* BaPdGe (#198), (001) facet, 10.1 Å film: r²SCAN density of states within about 0.2 eV of the Fermi energy 0.620 states/eV per atom
* AuCrTe2 (#166): optPBE-vdW density of states within about 0.2 eV of the Fermi energy 0.199 states/eV per atom, average vF 3.127 10⁵ m/s, spin polarisation in the vicinity of the Fermi level 17.74 %, largest local spin magnetic moment μ_spin 2.915 Bohr magnetons
* Ni8In (#139), (110) facet, 10.7 Å film: r²SCAN density of states within about 0.2 eV of the Fermi energy 1.227 states/eV per atom, spin polarisation in the vicinity of the Fermi level -67.25 %, largest local spin magnetic moment μ_spin 0.681 Bohr magnetons
* Nb5IrRh4 (P4/mmm): r²SCAN density of states within about 0.2 eV of the Fermi energy 0.790 states/eV per atom
* BaSnBi2, slab cut parallel to the (001) plane, about 9 Å thick (on the ordered crystal's own axes), with P for the outermost Bi: HSE (remark: doubtful: the cells may differ in a second way, such as a distortion that only some of them made, so their differences needn't come from the stated change) density of states within about 0.2 eV of the Fermi energy 0.494 states/eV per atom
* ScNiCu (#107): HSE density of states within about 0.2 eV of the Fermi energy 0.523 states/eV per atom, average vF 4.680 10⁵ m/s
* MgY2Ga2 (P4/mbm), (100) surface, 14.6 Å film: vdW-DF3-opt2 density of states within about 0.2 eV of the Fermi energy 0.849 states/eV per atom
* tungsten diboride (#166), (11-20) facet, 4.5 Å film: r²SCAN density of states within about 0.2 eV of the Fermi energy 0.153 states/eV per atom
* IrRhAl2 (#225): r²SCAN+SOC density of states within about 0.2 eV of the Fermi energy 0.310 states/eV per atom, average vF 4.345 10⁵ m/s
* TiBi2 (#70), (010) facet, 5.1 Å film: HSE density of states within about 0.2 eV of the Fermi energy 0.489 states/eV per atom
* Hf5CuZn4 (#123), (101) facet, 9.5 Å film: LDA density of states within about 0.2 eV of the Fermi energy 0.998 states/eV per atom
* FeNbGe2 (#129), (100) facet, 5.4 Å film: GGA-PBEsol density of states within about 0.2 eV of the Fermi energy 0.703 states/eV per atom, spin polarisation in the vicinity of the Fermi level 7.52 %, largest local spin magnetic moment μ_spin 2.215 Bohr magnetons
* Zr2Al3 (#43), (100) facet, 9.6 Å film: LDA density of states within about 0.2 eV of the Fermi energy 0.747 states/eV per atom
* Ni6GaAl5 (#65), (010) facet, 12.2 Å film: r²SCAN density of states within about 0.2 eV of the Fermi energy 0.441 states/eV per atom
* NiAl5 (#164), (11-20) facet, 5.6 Å film: HSE density of states within about 0.2 eV of the Fermi energy 0.322 states/eV per atom
* Ba2O (#129): MS-PBEl density of states within about 0.2 eV of the Fermi energy 0.571 states/eV per atom
* CaNiAl, (010) film, about 8 Å thick (on the ordered crystal's own axes), with Pt for the outermost Ni: r²SCAN density of states within about 0.2 eV of the Fermi energy 0.416 states/eV per atom
* Nb2WS6 (C2/m), sheet, 2 layers: LDA (remark: doubtful) density of states within about 0.2 eV of the Fermi energy 0.347 states/eV per atom
* ScAuAg, slab cut parallel to the (110) plane, about 7 Å thick: optB88-vdW density of states within about 0.2 eV of the Fermi energy 0.690 states/eV per atom
* MgIrRhAl (#216), (110) facet, 6.4 Å film: GGA-PBEsol (remark: doubtful) density of states within about 0.2 eV of the Fermi energy 0.713 states/eV per atom
* EuRu2As2 (I4/mmm), (101) surface, 11.6 Å film: r²SCAN density of states within about 0.2 eV of the Fermi energy 0.880 states/eV per atom, spin polarisation in the vicinity of the Fermi level 43.85 %, largest local spin magnetic moment μ_spin 6.483 Bohr magnetons
* ordered W1.5Mo0.5Cr (#123), (101) facet, 8.7 Å film: HSE density of states within about 0.2 eV of the Fermi energy 0.609 states/eV per atom
* TaMn2Co3 (#65), (010) facet, 18.5 Å film: r²SCAN density of states within about 0.2 eV of the Fermi energy 0.449 states/eV per atom, spin polarisation in the vicinity of the Fermi level 33.04 %, largest local spin magnetic moment μ_spin 3.791 Bohr magnetons
* PtCu2, slab cut parallel to the (001) plane, about 11 Å thick: r²SCAN+SOC density of states within about 0.2 eV of the Fermi energy 0.474 states/eV per atom